DFT results

r2SCAN with HSE06 band edges gives a Li-on-Zn substitution (Li_Zn) in ZnSO4 (Pnma) (remark: further charges may be stable; By its imaginary polar vibration the perfect crystal would distort at 0 K, and these numbers are for the undistorted form) a (0/-) CTL above the VBM of 1.42 eV and a (0/-) CTL below the CBM of 4.81 eV. HSE06 hybrid DFT gives a vacancy on the O sublattice (V_O) in ilmenite-type ZnGeO3 (remark: further charges may be stable) a (2+/0) CTL above the VBM of 3.15 eV and a (2+/0) CTL below the CBM of 1.27 eV. HSE06 hybrid DFT gives a Si-on-S substitution (Si_S) in zincblende ZnS a (4+/3+) CTL above the VBM of 0.71 eV, a (4+/3+) CTL below the CBM of 2.66 eV, a (+/0) CTL above the VBM of 1.18 eV, a (+/0) CTL below the CBM of 2.19 eV, a (0/-) CTL above the VBM of 1.82 eV and a (0/-) CTL below the CBM of 1.55 eV. r2SCAN meta-GGA predicts that a Ga–Hf defect pair (Ga_Si–Hf_Si) in α-quartz SiO2 (P3221) (remark: Ga_Si–Hf_Si(0) has rearranged away from the named sites; Ga_Si–Hf_Si(-1) is lower with its parts further apart) has a (0/-) CTL above the VBM of 1.00 eV. r2SCAN+rVV10 with HSE06 band edges predicts that a Te-on-Sb substitution (Te_Sb) in zincblende InSb (remark: further charges may be stable) has a (+/0) CTL above the VBM of 0.36 eV and a (+/0) CTL below the CBM of 0.00 eV. Measurements on InSb (F-43m) find a defect level below the conduction band of 1 meV (for Te, shallow donor, approximate) and a defect level below the conduction band of 0.6 meV (for Te, donor, Sb site). r2SCAN+rVV10 with HSE06 band edges gives a Mg-on-Sc substitution (Mg_Sc) in ScCuBaTe2Se (Cmcm) a (0/-) CTL above the VBM of 0.01 eV and a (0/-) CTL below the CBM of 1.00 eV. HSE06 hybrid DFT predicts that a F-on-S substitution (F_S) in InSiS3 (C2/m) (atomic position 4i: 0.31, 0, 0.11) (remark: further charges may be stable) has a (+/-) CTL above the VBM of 1.88 eV and a (+/-) CTL below the CBM of 0.41 eV. DD-RSH-CAM gives a Si-on-Ga substitution (Si_Ga) in GaCuTeSe (Cc) (remark: further charges may be stable) a (+/-) CTL above the VBM of 1.46 eV and a (+/-) CTL below the CBM of 0.30 eV. HSE06 hybrid DFT gives Mg on C's site next to interstitial C in C (Fd-3m) (remark: Mg_C–C_i(+1) has rearranged away from the named sites) a (+/-) CTL above the VBM of 2.91 eV and a (+/-) CTL below the CBM of 2.39 eV. HSE06 hybrid DFT gives a vacancy on the Cd sublattice (V_Cd) in InCdPS (R3m) a (2+/-) CTL above the VBM of 0.22 eV, a (2+/-) CTL below the CBM of 1.36 eV, a (-/2-) CTL above the VBM of 0.88 eV and a (-/2-) CTL below the CBM of 0.70 eV. DD-RSH-CAM gives a Rh-on-Zr substitution (Rh_Zr) in ZrO2 (P42/nmc) (remark: further charges may be stable) a (3+/2+) CTL above the VBM of 0.94 eV, a (3+/2+) CTL below the CBM of 5.72 eV, a (2+/0) CTL above the VBM of 2.26 eV, a (2+/0) CTL below the CBM of 4.40 eV, a (0/-) CTL above the VBM of 2.77 eV and a (0/-) CTL below the CBM of 3.89 eV. r2SCAN with HSE06 band edges gives a Mg-on-Al substitution (Mg_Al) in β-AlF3 (Wyckoff site 4a, x = 0, y = 0, z = 0) (remark: further charges may be stable) a (0/-) CTL above the VBM of 3.28 eV and a (0/-) CTL below the CBM of 6.98 eV. HSE06 hybrid DFT predicts that a Te interstitial (Te_i) in SrGeTeO6 (P312) has a (+/0) CTL above the VBM of 3.69 eV and a (+/0) CTL below the CBM of 1.44 eV. HSE06 hybrid DFT gives a Cl-on-O substitution (Cl_O) in Sn3In4O12 (P1) (Wyckoff site 1a, x = 0.48, y = 0.63, z = 0.17) (remark: further charges may be stable) a (+/0) CTL above the VBM of 2.75 eV and a (+/0) CTL below the CBM of 0.00 eV. r2SCAN with HSE06 band edges predicts that a Mo interstitial (Mo_i) in MoMg3N4 (Pmn21) (remark: further charges may be stable) has a (2+/+) CTL above the VBM of 2.58 eV, a (2+/+) CTL below the CBM of 1.68 eV, a (+/0) CTL above the VBM of 3.21 eV and a (+/0) CTL below the CBM of 1.04 eV. HSE06 hybrid DFT predicts that a F-on-S substitution (F_S) in WSnCu6S8 (F-43m) (Wyck. 16e, frac. coords [0.38, 0.38, 0.38]) has a (+/-) CTL above the VBM of 1.21 eV and a (+/-) CTL below the CBM of 0.39 eV.